According to r²SCAN+rVV10, USnBr6 [P-1] has a formation energy from the elements of -1.30 eV atom⁻¹.
According to r²SCAN, WTi [#11] has a formation energy from the elements of -0.01 eV atom⁻¹.